{"compound": "amorphous Al2O3 with 7.2 OH per nm²", "system": "C atom (bonded to 3 H and O; C-O 1.44 Å) of intact adsorbed SiPh(OMe)3, coverage 0.45 per nm²", "method": "HSE06 ΔSCF on r2SCAN+rVV10 geometries", "remark": "its lab check passed, but had no case like this; one small patch, and a learned potential made the glass; the surface is metastable, as it has a lower form", "C 1s binding energy (referenced to the vacuum level of the adsorbate-free surface, calibrated to one measured line) [eV]": 292.03}
{"compound": "fluorinated m-HfO2(-111) slab with 18.3 F atoms per nm² of surface", "system": "C atom (bonded to 3 H and N; one of 8 alike) of intact adsorbed Zr(NMe2)4, surface coverage 0.76 nm⁻²", "method": "HSE06 ΔSCF on r2SCAN+rVV10 geometries", "remark": "its lab check passed, but had no case like this; the surface is metastable, as it has a lower form; a bond of the surface opens", "C 1s binding energy (referenced to the vacuum level of the adsorbate-free surface, calibrated to one measured line) [eV]": 292.32}